Computed values

With DFT (LDA), we obtain for MgCoO2 in No. 47 (biaxially strained by +1% in the (100) plane) a calculated bandgap energy of 0.00 eV.